Simulation summary

Compound; Space group; Method; Result
PdAlO₂; R3̄m; r2SCAN meta-GGA; "ρ_ph(300 K) along the best-conducting direction (r2SCAN) 2.88 μΩ·cm; resistivity ratio of the least conductive to the most conductive direction at the r2SCAN level 20.73; phonon-limited electrical resistivity at 77 K from the Ziman formula 0.55 μΩ·cm; phonon-limited temperature coefficient of resistivity α (r2SCAN, 300 K) 0.42 % per K; r2SCAN Drude scattering time τ at 300 K 71.1 fs; ħω_p (r²SCAN) 4.04 eV"
NiPdBe₂; Fm3̄m; r2SCAN meta-GGA; "ρ_ph(300 K) along the best-conducting direction (r2SCAN) 9.20 μΩ·cm; resistivity ratio of the least conductive to the most conductive direction at the r2SCAN level 1; phonon contribution to the resistivity at 77 K (Ziman formula, r2SCAN meta-GGA) 1.03 μΩ·cm; phonon-limited TCR at 300 K 0.42 % per K; r2SCAN Drude scattering time τ at 300 K 11.8 fs; ħω_p (r²SCAN) 6.71 eV"
CrB-type CaSi; -; r2SCAN meta-GGA; "ρ_ph(300 K) along the best-conducting direction (r2SCAN) 23.69 μΩ·cm; resistivity ratio of the least conductive to the most conductive direction at the r2SCAN level 2.89; phonon contribution to the resistivity at 77 K (Ziman formula, r2SCAN meta-GGA) 3.75 μΩ·cm; phonon-limited temperature coefficient of resistivity α (r2SCAN, 300 K) 0.392 % per K; Drude transport lifetime τ_tr at T = 300 K 18.1 fs; ħω_p (r²SCAN) 2.71 eV"
Li₃Pd₄Pb; I4/mmm; r2SCAN meta-GGA; ρ_ph(300 K) along the best-conducting direction (r2SCAN) 9.47 μΩ·cm